Calculated properties

According to DD-PBE0 on HSE06 geometries, S(N)–V(Ga) in wurtzite GaN (P6_3mc, No. 186) (charge 0, spin 1, about C1 symmetry, nucleus: Ga with 4 N at 1.93 to 1.96 Å, 1.93 Å from the atom with the most spin, the lower in isotropic coupling's size of 2 such) (remark: the isotropic part lacks core polarization) has an isotropic ⁶⁹Ga hyperfine coupling a of -47.9 MHz and an axial ⁶⁹Ga hyperfine coupling b (A∥ = a + 2b) of 0.61 MHz.

At the ωB97M-V with measured sublimation enthalpies level, the reaction Cu(hfac)2(g) + CH3CH(CH3)OH(g) → Cu(s) + 2 Hhfac(g) + CH3C(CH3)O(g) (Hhfac: hexafluoroacetylacetone (enol), hfac: hexafluoroacetylacetonate) (remark: this method missed its lab check) shows a reaction enthalpy at 298 K of -0.06 eV.

According to transition-state theory on r²SCAN+rVV10, the reaction O-SiH2(NEt2)* + NH2 → O-SiH2(NEtCHMe)* + NH3 (hydrogen abstraction by a radical; following O-H* + SiH2(NEt2)2 → O-SiH2(NEt2)* + HNEt2; the grafted Si is bonded to one O of the surface) on α-cristobalite SiO2(101) with 4.9 single silanols per nm² (1.63 nm² cell) (remark: not checked against measurements; depends by tenths of an eV on whether the radical is hydrogen-bonded; depends on whether the radical takes a hydrogen bond) has a log10 of the rate constant of crossing the barrier in s⁻¹ (from the adsorbed state, 100 °C) of 10.4 and a log10 of the rate constant of crossing the barrier in s⁻¹ (from the adsorbed state, 200 °C) of 11.0.

At the PBEsol on r²SCAN+rVV10 geometries level, a zero-bias (short-circuit) capacitor with Rh(110) contacts on both sides of a P21/c ZrO2(001) layer (single-domain abrupt model, 8 cation planes, clamped to the polar phase's lattice, twofold axis a along the polar phase's long axis, fcc Rh strained to the film) (remark: not checked against measurements) shows an energy relative to the same capacitor with a polar film of -45 meV per formula unit and a part of the energy relative to the polar capacitor that comes from the two interfaces and the field of 0.00 J/m².

At the r²SCAN level, W (Pm-3n) (A15 structure, in tension along [110], other stresses relaxed) shows a strain energy (at 1% tensile strain) of 1.6 meV/atom, a strain energy (at 2.5% tensile strain) of 9.8 meV/atom, a strain energy (at 5% tensile strain) of 37.3 meV/atom, a strain energy (at 7.5% tensile strain) of 79.9 meV/atom, a strain energy (at 10% tensile strain) of 135.6 meV/atom and a strain energy (at 12.5% tensile strain) of 202.0 meV/atom.

According to PBEsol on HSE06 geometries, C(O)–Y(Hf) in polar orthorhombic HfO2 (Pca2_1, No. 29) (charge 0, spin 1/2, on the O site with 4 Hf at a mean 2.18 Å, about C1 symmetry, nucleus: Hf with 7 O at 1.99 to 2.26 Å, 4.54 Å from the atom with the most spin) (remark: the electron may be partly the host's own; the isotropic part lacks core polarization) has an isotropic ¹⁷⁷Hf hyperfine coupling a of 11.0 MHz and an axial ¹⁷⁷Hf hyperfine coupling b (A∥ = a + 2b) of 1.09 MHz.

According to TASK on r²SCAN+rVV10 geometries, the short-circuited TiN(111)/Pca2_1-ZrO2(001)/TiN(111) heterostructure with each electrode terminated by its Ti plane (8 cation planes thick, rock-salt TiN strained to fit the film, abrupt single-domain model, polarization counted from cubic fluorite, with 1/2 F added for each outermost cation at its top interface, polarized toward the top interface) (remark: not checked against measurements) has an out-of-plane electric field in the film (negative if it opposes the polarization) of -0.1 MV/cm.

At the HSE06 level, a C atom (bonded to 1 O at 1.40 Å and 3 C at 1.63 to 1.67 Å; bonded to the added O; 0.9 Å into the 4H-SiC from the interface at the Si face (0001) of 4H-SiC) at a regular C-C bond with added O (charge 0; 0.5 Å into the 4H-SiC from the interface at the Si face (0001) of 4H-SiC) in a stack of SiO2 on the polar faces of 4H-SiC (model 4) (remark: one small model of the interface; a bond of the stack has broken; the named bond stays whole, and another breaks) shows an intrinsic-atomic-orbital (IAO) charge of C (ground state) of 0.29 e.

At the LAK on r²SCAN geometries level, a Zn atom (bonded to 4 O at 1.89 to 2.04 Å) in a-InGaZnO (In:Ga:Zn = 5:1:6) (pristine, quenched model 7) (remark: such values missed their lab check; a learned potential made the glass) shows a quadrupole coupling C_Q of ⁶⁷Zn of 21.0 MHz.

According to r²SCAN with half a core hole, an O atom (neighbours Ga at 1.81 Å (which has 4 O), Ga at 1.82 Å (4 O), Ga at 1.92 Å (3 O); 3.01 Å from the defect) at an O vacancy (charge 0; the missing O was bonded to 3 Ga; nearest metals Ga at 1.6 Å, Ga at 1.6 Å, Ga at 2.7 Å, Ga at 3.1 Å and Ga at 3.6 Å) in amorphous form of Ga2O3 (convolved with a 1 eV broadening function, energies calibrated on the observed peak of ZnO) (remark: such values missed their lab check; a learned potential made the glass) has an onset of the O K-edge absorption (where the cross-section reaches 0.25 Mb) of 533.69 eV, a centroid of the O K-edge absorption (over 528 to 548 eV) of 539.59 eV, a peak energy of the O K-edge absorption (1st of 2 peaks) of 536.7 eV and a peak energy of the O K-edge absorption (2nd of 2 peaks) of 546.2 eV.

According to r²SCAN, an O atom (bonded to 2 Ga and 1 Zn; 2.67 Å from the defect) at an O vacancy (charge +2; the missing O was bonded to 3 Ga; nearest metals Ga at 2.5 Å, Ga at 3.3 Å, Zn at 3.3 Å, Zn at 3.4 Å and Ga at 3.5 Å) in amorphous Ga-Zn oxide (Ga:Zn = 2:1) (remark: not checked against measurements; a learned potential made the glass; includes a lasting rearrangement of the glass; without the cell's charged background, about 0.2 eV higher per unit of positive charge; with the core hole its sign may differ) has an initial-state O 1s binding-energy shift (relative to its element's mean in the defect-free film) of 0.19 eV and an initial-state O 1s binding-energy shift (relative to the same atom without the defect) of 0.17 eV.

According to LDA, antipolar orthorhombic (Pbca) HfO2 co-doped with 3.12 cat.% Ca and 6.25 cat.% Nb (fully relaxed, single Hf29Nb2CaO64 SQS) (remark: not checked against measurements) has an energy relative to the polar Pca21 phase of -18.7 meV per formula unit.

According to PBEsol, Pca2₁ HfO2 with 6.25% Mg on cation sites, compensated by vacancies on 3.12% of O sites (Hf30Mg2O62 SQS supercell, one configuration, matched to the polar phase's (111) plane at -2% biaxial strain, own lowest-energy orientation) (remark: not checked against measurements) has a shortest edge of the pseudocubic cell of 4.995 Å, a middle edge of the pseudocubic cell of 5.019 Å and a longest edge of the pseudocubic cell of 5.172 Å.

According to r²SCAN, an O atom (bonded to 2 In and 2 Ga; 3.98 Å from the defect) at two interstitial H from a split H2 (charge 0; as one H on metal and a hydroxyl; the metals nearest to either H are In at 1.8 Å, In at 2.6 Å, In at 2.6 Å, In at 2.6 Å and In at 2.7 Å) in a-InGaZnO (In:Ga:Zn = 4:1:1) (remark: such values missed their lab check; a learned potential made the glass) has a quadrupole coupling C_Q of ¹⁷O of 2.90 MHz and a field-gradient asymmetry η of 0.61.

According to G0W0@ωB97X-D3(BJ)//ωB97X-D3(BJ), gaseous Si(NMe2)2(OEt) (name: bis(dimethylamido)(ethoxo)silicon) (remark: not checked against measurements) has a binding energy of occupied level 1 (counted from the highest, with levels of like energy grouped) of 7.1 eV, a binding energy of occupied level 2 (counted from the highest, with levels of like energy grouped) of 8.6 eV, a binding energy of occupied level 3 (counted from the highest, with levels of like energy grouped) of 9.2 eV, a binding energy of occupied level 4 (counted from the highest, with levels of like energy grouped) of 10.9 eV, a binding energy of occupied level 5 (counted from the highest, with levels of like energy grouped) of 11.3 eV and a binding energy of occupied level 6 (counted from the highest, with levels of like energy grouped) of 12.3 eV.

At the HSE06 level, a Ni(Y) center in yttrium aluminum garnet (Y3Al5O12) shows a distance from the Ni atom to its nearest neighbour, O (charge -1) of 2.05 Å, a displacement of the Ni atom from the lattice site (charge -1) of 0.56 Å, a distance from the Ni atom to its nearest neighbour, O (charge -2) of 2.01 Å and a displacement of the Ni atom from the lattice site (charge -2) of 0.92 Å.

At the r²SCAN+rVV10//rev-vdW-DF2 level, the reaction CC(O)CO* → CCO* + CO* on Ir(100) (remark: not checked against measurements) shows a reaction energy (each species adsorbed separately) of -1.73 eV.

According to RPBE//r²SCAN+rVV10, the removal of one surface atom as CCl(g) on bare 2×1-reconstructed diamond(100), dimers symmetric, following chlorine adsorption to 2.0 × 10¹⁴ cm⁻² (simulation cell with a 1.01 nm² cross-section parallel to the surface) (remark: not checked against measurements; an upper bound; its electronic state is in doubt; r2SCAN+rVV10's magnetism here may be an artefact) has a removal energy (at the easiest site found, with any ligands taken from the surface) of 7.41 eV.

At the r²SCAN+rVV10 on rev-vdW-DF2 geometries level, an ordered monolayer of the amine C10H6F17N (R-NH2 → RNH2*, R = 1H,1H,2H,2H-perfluorodecyl) on pristine Ru(0001) (molecular coverage 3.17 nm⁻², 2 per periodic cell) (remark: this kind of calculation missed its lab check; such changes were mostly too negative) shows a change in work function on coating of -1.46 eV.

At the HISS level, interstitial O near the interface of orthorhombic HfO2(100) on amorphous SiO2 (5.6 Å into the orthorhombic HfO2 from interface 2, bonded to 3 Hf + 1 O at charge 0, bonded to 3 Hf at charge -2) (remark: one site in one model; the same calculation in HSE06 missed its lab check) shows a transition level above valence band of orthorhombic HfO2 (0/-2) of 2.96 eV.

According to LAK on r²SCAN geometries, an O atom (bonded to 3 In; 2.89 Å from the defect) at interstitial H (charge -1; as H on metal; nearest metals In at 1.7 Å, In at 2.7 Å, In at 2.9 Å, In at 3.3 Å and In at 3.4 Å) in amorphous ternary oxide containing indium and gallium in a mole ratio of 2 to 1 (remark: such values missed their lab check; a learned potential made the glass; usually not the lowest form at this charge; includes a lasting rearrangement of the glass) has a quadrupole coupling C_Q of ¹⁷O of 4.07 MHz.

According to r²SCAN on r²SCAN+rVV10 geometries, an F atom (in F4W; bonded to W) of the adsorbed product of the step O-H* + O-WF5* → (O)2WF4* + HF (earlier: WF6 binds at O-H and loses F as HF) on amorphous InGaZnO4 with 6.9 OH per nm² (coverage 0.86 per nm²) (remark: one small patch, and a learned potential made the glass; the surface is metastable, as it has a lower form; the product may have lower forms; less sure, as electrons probably drifted into a level that the hole pulls down) has a Bader charge of F (with the core hole, counting its charge) of 0.06 e and an adsorbate's gain of Bader electrons with the core hole (which overstates the charge transfer) of 0.33.

At the PBEsol level, the band of the Ge-H stretch of GeH2 bonded to Ge and Si (2 modes per cell) at the reacting site after the step Ge2H6(g) → Ge2H5* + H* (at two bonded surface atoms (bare Si and bare Si)) on Si(110) covered with hydrogen except at the reacting site (cell covering 1.3 square nanometres) (remark: not checked against measurements; the product may have lower forms) shows an infrared intensity (per cell, field normal to the surface) of 2.3 km/mol.

According to LDA on r²SCAN+rVV10 geometries, the short-circuited TiN(111)/Pca2_1-Hf0.5Zr0.5O2(001)/TiN(111) heterostructure with each electrode terminated by its Ti plane (8 cation planes thick, ordered alloy, rock-salt TiN strained to fit the film, abrupt single-domain model, polarization counted from cubic fluorite, with 1/2 O added for each outermost cation at its top interface, at the bottom electrode) (remark: the same calculation in r2SCAN+rVV10 missed its lab check; electrons in the film probably pin an interface's barrier; includes any change in the interface's bonding) has a change in the electron barrier on polarization switching (pointing away from the electrode minus toward it) of 0.38 eV.

According to ωB97M-V//ωB97X-D3(BJ), the gas-phase protolysis Hf(N(CH3)2)3Cp + HCOOH → Hf(N(CH3)2)3(HCOO) + CpH has a Eckart tunneling factor at the highest transition state (100 °C) of 3.2, a Eckart tunneling factor at the highest transition state (200 °C) of 2, a Eckart tunneling factor at the highest transition state (300 °C) of 1.6 and a Eckart tunneling factor at the highest transition state (400 °C) of 1.4.

At the r²SCAN level, substitutional In on the Ru site in amorphous Ru50Zr50 (site-averaged) (remark: not checked against measurements; a learned potential made the glass) shows a substitution energy (against bulk In and bulk Ru) of 0.21 eV.

According to ωB97M-V//ωB97X-D3(BJ), the gas-phase dissociative electron attachment e⁻ + Pd(MeCp)(allyl) → Pd(allyl)⁻ (rearranged) + MeCp (remark: not checked against measurements) has a thermochemical threshold energy at 0 K of 2.18 eV.

At the r²SCAN+rVV10//rev-vdW-DF2 level, the SiH3CH3* → SiH2CH3* + H* elementary reaction on Si-terminated MnP-type RhSi ((011) facet, axes b < a < c) with an Cl precoverage of 8.8 per nm² (1.58 nm² of surface per periodic cell) (remark: the same calculation in rev-vdW-DF2 missed its lab check on clean surfaces' barriers; it binds differently on the clean surface) shows an energy of the transition state less that on the clean surface, both relative to the gas of 0.10 eV.

According to PBEsol on HSE06 geometries, C(O)–Si(Hf) in ordered Hf0.5Zr0.5O2 (Pc, No. 7) (polar orthorhombic phase, Hf and Zr in alternate (001) planes, charge -1, spin 1/2, on the O site with 2 Hf and 2 Zr at a mean 2.19 Å, about C1 symmetry, nucleus: Si with 3 O at 1.67 to 1.74 Å and 1 C at 1.87 Å, part of the defect, 1.87 Å from the atom with the most spin) (remark: this charge is never the stable one) has a net spin on the atom (in its Voronoi cell) of 0.001 electrons.

At the r²SCAN level, a Ga atom (bonded to 4 O; 2.50 Å from the defect) at interstitial H (charge -1; as a hydroxyl; nearest metals Ga at 2.5 Å, Zn at 2.5 Å, In at 3.0 Å, In at 3.0 Å and Ga at 3.0 Å) in amorphous In-Ga-Zn oxide (In:Ga:Zn = 1:3:6) (remark: such values missed their lab check; a learned potential made the glass; it may ionize in a larger cell; metals trap two of the electrons, and in HSE06 such forms are almost never as stable as charge +1) shows a quadrupole coupling C_Q of ⁷¹Ga of -9.3 MHz and a field-gradient asymmetry η of 0.76.

According to r²SCAN+rVV10, layered hexagonal phase of GaN containing zinc at 16.7% and silicon at 16.7% of the cation sites, constrained to stay flat (Ga32Zn8Si8N48 SQS supercell, one configuration, coherent with wurtzite (0001) at +2% biaxial strain) has a mean Bader charge of Ga of 1.70 e, a mean Bader charge of Zn of 1.14 e, a mean Bader charge of Si of 3.13 e and a mean Bader charge of N of -1.84 e.

At the binary-encounter-Bethe (BEB) theory on G0W0 levels//ωB97X-D3(BJ) level, gaseous ClO (name: chlorine monoxide) (remark: not checked against measurements) shows a total electron-impact ionization cross section at 12 eV of 0.0583 Å², a total electron-impact ionization cross section at 15 eV of 0.381 Å², a total electron-impact ionization cross section at 20 eV of 1.29 Å², a total electron-impact ionization cross section at 30 eV of 2.77 Å², a total electron-impact ionization cross section at 50 eV of 4.17 Å² and a total electron-impact ionization cross section at 70 eV of 4.59 Å².